First-principles data

1. intermediate in the aqueous cleavage of the Ge-Ge bond of GeH3-GeH3 (a cluster model of germanium) by HF2⁻, 3 further explicit waters, etchant at 1 mol/L, direct path with no adduct; at this point: with the bond broken and a new group on the center: ωB97M-V/SMD//B3LYP-D4 Ge-Ge Wiberg bond order (bond to the leaving group) 0.09, intrinsic atomic orbital charge on the central Ge 0.79 e, intrinsic atomic orbital charge on the leaving Ge -0.31 e, Ge-F Wiberg bond order (new bond) 0.47
2. the first transition state in the aqueous oxidation of the Ge-Ge bond of GeH(GeH3)F-GeH3 (a cluster model of germanium) by peracetic acid, 3 further explicit waters, etchant at 1 mol/L, multistep oxidation; at this point: Ge-O forms and 2 H transfers: ωB97M-V/SMD//B3LYP-D4 Ge-Ge Wiberg bond order (bond to the leaving group) 0.96, intrinsic atomic orbital charge on the central Ge 0.61 e, intrinsic atomic orbital charge on the leaving Ge 0.26 e, Ge-O Wiberg bond order (forming bond) 0.26
3. transition state in the aqueous cleavage of the Ge-Ge bond of Ge(GeH3)(OH)2-GeH3 (a cluster model of germanium) by acid hydrolysis with H3O⁺, 3 further explicit waters, etchant at 1 mol/L, direct path with no adduct; at this point: Ge-O forms, Ge-Ge breaks and H transfer: ωB97M-V/SMD//B3LYP-D4 Ge-Ge Wiberg bond order (bond to the leaving group) 0.19, intrinsic atomic orbital charge on the central Ge 1.27 e, intrinsic atomic orbital charge on the leaving Ge -0.35 e, Ge-O Wiberg bond order (forming bond) 0.51
4. first transition state in the aqueous oxidation of the Ge-Ge bond of GeH2F-GeH3 (a cluster model of germanium) by HO2⁻, 3 further explicit waters, etchant at 1 mol/L, multistep oxidation; at this point: Ge-O forms and 2 H transfers: ωB97M-V/SMD//B3LYP-D4 Ge-Ge Wiberg bond order (bond to the leaving group) 0.97, intrinsic atomic orbital charge on the central Ge 0.73 e, intrinsic atomic orbital charge on the leaving Ge 0.26 e, Ge-O Wiberg bond order (forming bond) 0.17
5. second transition state in the aqueous oxidation of the Ge-Ge bond of Ge(GeH3)2F-GeH3 (a cluster model of germanium) by H2O2, 3 further explicit waters, etchant at 1 mol/L, multistep oxidation; at this point: Ge-O forms, Ge-Ge breaks and O-O breaks: ωB97M-V/SMD//B3LYP-D4 Ge-Ge Wiberg bond order (bond to the leaving group) 0.73, intrinsic atomic orbital charge on the central Ge 0.61 e, intrinsic atomic orbital charge on the leaving Ge 0.29 e
6. GeH$_{2}$(OH)-GeH$_{3}$ in water, reactant, before attack at the bond written as a dash: ωB97M-V/SMD//B3LYP-D4 Ge-Ge Wiberg bond order (bond to the leaving group) 0.96, intrinsic atomic orbital charge on the central Ge 0.71 e, intrinsic atomic orbital charge on the leaving Ge 0.25 e, HOMO energy -9.608 eV, LUMO energy (may be a diffuse state) 1.107 eV
7. intermediate in the aqueous oxidation of the Ge-Ge bond of Ge(GeH3)(SiH3)(OH)-GeH3 (a cluster model of SiGe) by H2O2, 3 further explicit waters, etchant at 1 mol/L, multistep oxidation; at this point: adduct: ωB97M-V/SMD//B3LYP-D4 Ge-Ge Wiberg bond order (bond to the leaving group) 0.95, intrinsic atomic orbital charge on the central Ge 0.43 e, intrinsic atomic orbital charge on the leaving Ge 0.25 e
8. the third transition state in the aqueous cleavage of the Ge-Ge bond of GeHF2-GeH3 (a cluster model of germanium) by F⁻, 3 further explicit waters, etchant at 1 mol/L, associative path; at this point: Ge-Ge breaks: ωB97M-V/SMD//B3LYP-D4 Ge-Ge Wiberg bond order (bond to the leaving group) 0.17, intrinsic atomic orbital charge on the central Ge 1.55 e, intrinsic atomic orbital charge on the leaving Ge -0.37 e
9. the first transition state in the aqueous cleavage of the Ge-Ge bond of GeH(SiH3)2-GeH3 (a cluster model of SiGe) by F⁻, 3 further explicit waters, etchant at 1 mol/L, direct path with no adduct; at this point: Ge-F forms, Ge-O forms and Ge-Ge breaks: ωB97M-V/SMD//B3LYP-D4 Ge-Ge Wiberg bond order (bond to the leaving group) 0.04, intrinsic atomic orbital charge on the central Ge 0.50 e, intrinsic atomic orbital charge on the leaving Ge -0.37 e
10. first transition state in the aqueous cleavage of the Ge-Ge bond of GeH(OH)2-GeH3 (a cluster model of germanium) by F⁻, 3 further explicit waters, etchant at 1 mol/L, associative path; at this point: Ge-F forms: ωB97M-V/SMD//B3LYP-D4 Ge-Ge Wiberg bond order (bond to the leaving group) 0.95, intrinsic atomic orbital charge on the central Ge 1.04 e, intrinsic atomic orbital charge on the leaving Ge 0.27 e, Ge-F Wiberg bond order (forming bond) 0.11
11. second transition state in the aqueous cleavage of the Ge-Ge bond of Ge(GeH3)(OH)2-GeH3 (a cluster model of germanium) by F⁻ with NH4⁺, 3 further explicit waters, etchant at 1 mol/L, its parts already together, associative path; at this point: Ge-Ge breaks: ωB97M-V/SMD//B3LYP-D4 Ge-Ge Wiberg bond order (bond to the leaving group) 0.15, intrinsic atomic orbital charge on the central Ge 1.33 e, intrinsic atomic orbital charge on the leaving Ge -0.39 e
12. transition state in the aqueous oxidation of the Ge-Ge bond of GeH(GeH3)(SiH3)-GeH3 (a cluster model of SiGe) by H2O2, 3 further explicit waters, etchant at 1 mol/L, one-step oxidation; at this point: 2 Ge-O bonds form, Ge-Ge breaks, O-O breaks and H transfer: ωB97M-V/SMD//B3LYP-D4 (remark: probably too high, as this functional overestimates saddles with a long O-O bond) Ge-Ge Wiberg bond order (bond to the leaving group) 0.65, intrinsic atomic orbital charge on the central Ge 0.05 e, intrinsic atomic orbital charge on the leaving Ge 0.43 e, Ge-O Wiberg bond order (forming bond) 0.22